Simulation summary

PbCdSeTe (R3m), -1% biaxial strain in the (0001) plane by r²SCAN → theoretical band gap 0.36 eV